Computed values

With DFT (r2SCAN), we obtain for Zr₃Ta₂Ge₃ [P6₃/mcm] a reflectivity at 450 nm of 49 %, a reflectivity at 550 nm of 53 %, a reflectivity at 633 nm of 55 % and a reflectivity at 650 nm of 55 %. With DFT (r2SCAN), we obtain for Mg₄Pd₃Pt₂ [P3̄m1] a reflectivity at 450 nm of 54 %, a reflectivity at 550 nm of 63 %, a reflectivity at 633 nm of 64 % and a reflectivity at 650 nm of 65 %. Calculations on MgPd₂Ga₂ [P4/mbm] with DFT (r2SCAN) yield a reflectivity at 450 nm of 63 %, a reflectivity at 550 nm of 62 %, a reflectivity at 633 nm of 62 % and a reflectivity at 650 nm of 62 %. With DFT (r2SCAN), we obtain for Pt₆CuGa [P4/mmm] a reflectivity at 450 nm of 60 %, a reflectivity at 550 nm of 65 %, a reflectivity at 633 nm of 63 % and a reflectivity at 650 nm of 63 %. Calculations on Pd₅Ag₂Au₅ [C2/m] with DFT (r2SCAN) yield a reflectivity at 450 nm of 51 %, a reflectivity at 550 nm of 56 %, a reflectivity at 633 nm of 60 % and a reflectivity at 650 nm of 61 %. Calculations on Sr₂MgAg₄Sn₃ [P4̄m2] with DFT (r2SCAN) yield a reflectivity at 450 nm of 43 %, a reflectivity at 550 nm of 55 %, a reflectivity at 633 nm of 56 % and a reflectivity at 650 nm of 57 %. With DFT (r2SCAN), we obtain for Hf₄N [Pm3̄m] a reflectivity at 450 nm of 46 %, a reflectivity at 550 nm of 47 %, a reflectivity at 633 nm of 54 % and a reflectivity at 650 nm of 54 %. Calculations on ZrPdZnAl [F4̄3m] with DFT (r2SCAN) yield a reflectivity at 450 nm of 45 %, a reflectivity at 550 nm of 42 %, a reflectivity at 633 nm of 51 % and a reflectivity at 650 nm of 54 %. With DFT (r2SCAN), we obtain for Y₂PdAu [P4/mmm] a reflectivity at 450 nm of 26 %, a reflectivity at 550 nm of 45 %, a reflectivity at 633 nm of 48 % and a reflectivity at 650 nm of 51 %. With DFT (r2SCAN), we obtain for TaVRuAl [F4̄3m] a reflectivity at 450 nm of 56 %, a reflectivity at 550 nm of 53 %, a reflectivity at 633 nm of 54 % and a reflectivity at 650 nm of 56 %. With DFT (r2SCAN), we obtain for Mg₄Rh₂Ag₃ [P3̄m1] a reflectivity at 450 nm of 51 %, a reflectivity at 550 nm of 57 %, a reflectivity at 633 nm of 67 % and a reflectivity at 650 nm of 68 %. Calculations on La₅Ga₂Ge₅ [C2/m] with DFT (r2SCAN) yield a reflectivity at 450 nm of 47 %, a reflectivity at 550 nm of 51 %, a reflectivity at 633 nm of 52 % and a reflectivity at 650 nm of 52 %.